{"compound": "CoPdZr₄", "space_group": "P4/mcc, no. 124", "method": "r²SCAN", "permittivity at 633 nm (ε1)": -7.3, "permittivity at 633 nm (ε2)": 22}
{"compound": "PdGaSb", "space_group": "P42/mmc", "method": "r²SCAN", "permittivity at 633 nm (ε1)": -11, "permittivity at 633 nm (ε2)": 20}
{"compound": "Cu4Zn3", "space_group": "R-3", "method": "r²SCAN", "permittivity at 633 nm (ε1)": -17, "permittivity at 633 nm (ε2)": 1.8}
{"compound": "LaScSi3", "space_group": "Cmcm", "method": "r²SCAN", "permittivity at 633 nm (ε1)": -3.2, "permittivity at 633 nm (ε2)": 19}
{"compound": "AgAuPdSc", "space_group": "I4̄m2, no. 119", "method": "r²SCAN", "permittivity at 633 nm (ε1)": 2.7, "permittivity at 633 nm (ε2)": 17}
{"compound": "N₂Zr₃", "space_group": "P3̄m1, no. 164", "method": "r²SCAN", "permittivity at 633 nm (ε1)": 3.0, "permittivity at 633 nm (ε2)": 23}
{"compound": "Ca₃Ga₂Si₂", "space_group": "Immm, no. 71", "method": "r²SCAN", "permittivity at 633 nm (ε1)": 13, "permittivity at 633 nm (ε2)": 12}
{"compound": "Y2Pt4AlSi3", "space_group": "P-4m2", "method": "r²SCAN", "permittivity at 633 nm (ε1)": -4.6, "permittivity at 633 nm (ε2)": 11}
{"compound": "Al₉MgNi", "space_group": "P6₃/mmc, no. 194", "method": "r²SCAN", "permittivity at 633 nm (ε1)": -18, "permittivity at 633 nm (ε2)": 39}
{"compound": "AgCo₂Te₄", "space_group": "Fd3̄m, no. 227", "method": "r²SCAN", "permittivity at 633 nm (ε1)": 1.1, "permittivity at 633 nm (ε2)": 14}
{"compound": "SnTe₄Zn₂", "space_group": "P4̄2m, no. 111", "method": "r²SCAN+rVV10", "permittivity at 633 nm (ε1)": 11, "permittivity at 633 nm (ε2)": 4.1}
{"compound": "CNi₂RuSc", "space_group": "P4/mmm, no. 123", "method": "r²SCAN", "permittivity at 633 nm (ε1)": 7.5, "permittivity at 633 nm (ε2)": 23}
{"compound": "AgAu₂Mg₄Pd", "space_group": "R3̄m, no. 166", "method": "r²SCAN", "permittivity at 633 nm (ε1)": -15, "permittivity at 633 nm (ε2)": 14}
{"compound": "Au₃PtSc₄", "space_group": "Pmm2, no. 25", "method": "r²SCAN", "permittivity at 633 nm (ε1)": -6.3, "permittivity at 633 nm (ε2)": 13}
{"compound": "C₂Sc₃Sn₂Zr", "space_group": "P3m1, no. 156", "method": "r²SCAN", "permittivity at 633 nm (ε1)": 0.39, "permittivity at 633 nm (ε2)": 20}
{"compound": "AsBiCa₂In", "space_group": "P2₁/m, no. 11", "method": "r²SCAN+rVV10", "permittivity at 633 nm (ε1)": 2.2, "permittivity at 633 nm (ε2)": 7.9}
{"compound": "MnNi₃", "space_group": "C2/m, no. 12", "method": "r²SCAN", "permittivity at 633 nm (ε1)": -5.4, "permittivity at 633 nm (ε2)": 20}
{"compound": "Ag₂Ca", "space_group": "Fd3̄m, no. 227", "method": "r²SCAN", "permittivity at 633 nm (ε1)": -12, "permittivity at 633 nm (ε2)": 3.8}
{"compound": "Ga₂La₈Zn", "space_group": "C2/m, no. 12", "method": "r²SCAN", "permittivity at 633 nm (ε1)": -10, "permittivity at 633 nm (ε2)": 25}
{"compound": "Ga₆Mg₅", "space_group": "P6₃/mcm, no. 193", "method": "r²SCAN", "permittivity at 633 nm (ε1)": -15, "permittivity at 633 nm (ε2)": 36}
{"compound": "TaRh2", "space_group": "I41/amd", "method": "r²SCAN", "permittivity at 633 nm (ε1)": 10, "permittivity at 633 nm (ε2)": 43}
{"compound": "Al₂CuSe₄", "space_group": "P4̄2m, no. 111", "method": "r²SCAN", "permittivity at 633 nm (ε1)": 3.4, "permittivity at 633 nm (ε2)": 1.6}
{"compound": "CaMg2In8", "space_group": "C2/m", "method": "r²SCAN", "permittivity at 633 nm (ε1)": -34, "permittivity at 633 nm (ε2)": 21}
{"compound": "Bi₂CaMn", "space_group": "P4/nmm, no. 129", "method": "r²SCAN+rVV10", "permittivity at 633 nm (ε1)": 3.5, "permittivity at 633 nm (ε2)": 10}